Simulation summary

Within r2SCAN meta-GGA, the (100) surface plane of IrLaSi3 (I4mm, #107) (film 6.4 angstroms in thickness) (remark: doubtful: it includes the strain energy of another functional's geometry) is found to have a surface energy γ of 1.32 J m-2.